Calculated properties

BaZnSbH in P3m1, #156 by HSE06 -> E_form -0.78 eV/atom
NiPd3In8 in Pm-3m, #221 by MACE-MPA-0 (machine-learned potential) -> E_form -0.33 eV/atom
BaTa2O6 (barium metatantalate) in C2/m, #12 by r2SCAN+D3(BJ) -> ⟨ε∞⟩ 3.668, n∞ (orientational average) 1.915
H2AlI5 in P1 by PET-OMat-S+D3(BJ) (machine-learned potential) -> bulk modulus B 8 GPa
GaAl2N3 in P-3m1, #164, at 4 GPa by r²SCAN -> (V − V0)/V0 -1.446 %
Fe4Al3 in I4/mmm, #139 by PBEsol -> lowest ω_opt(Γ) (< 0 if imaginary) 132.0 1/cm
InNbCu4 in F-43m, #216 by r²SCAN (remark: doubtful) -> magnetic moment per atom 0.31 μB per atom
Ru2CO in I41/amd by r²SCAN -> density 8.981 g/cm^3, average nearest-neighbour interatomic distance 2.098 Å, lattice parameter a 4.147 Å, c-axis lattice parameter 9.899 Å, mean Ru-site bond distance (CN = 6) 2.203 Å
MgCd3S4 in P3m1 by PBEsol -> cell volume per atom 24.2 A^3/atom
ordered Mg0.25Hg0.75S0.5Te0.5 in Amm2, #38 by LAK (remark: doubtful: it includes the strain energy of another functional's geometry) -> E_form -0.31 eV/atom
MoNbCu3Al3 in P4mm, #99 by PBEsol -> lowest ω_opt(Γ) (< 0 if imaginary) 112.5 1/cm, ab-plane electron-phonon resistivity at 300 K 58.04 μΩ-cm, phonon-limited resistivity along the c axis at 300 K 79.00 μΩ-cm, e-ph coupling constant 0.615, electronic mean free path at T = 300 K 2.268 nm
Hf3S3SeTe2 in P31m by r2SCAN+D3(BJ) -> calculated energy gap 0.43 eV
ordered BeSiP0.5Sb1.5 in C2, #5 by LAK (remark: doubtful: it includes the strain energy of another functional's geometry) -> E_form -0.01 eV/atom
BaSnN2 in P4/nmm, #129, on the lattice of BaTiN2 by HSE06 (remark: without LO-TO splitting) -> ω_max(Γ) 728 1/cm
LiBaGaSb2 in I-4m2, #119 by MACE-MPA-0 (machine-learned potential) -> G_VRH 12.95 GPa, Young's modulus (Voigt–Reuss–Hill average) 33.96 GPa, C11 53.00 GPa, C12 15.30 GPa, C13 22.68 GPa, C33 42.93 GPa
ordered Hf0.5Zr0.5GeO4 in I-4m2, #119, +1.6% biaxial strain in the (100) plane by PET-MAD-S 1.6 (machine-learned potential) -> strain energy per atom 8.876 meV atom⁻¹, average of the two in-plane principal stresses (tension taken as positive) 7.361 GPa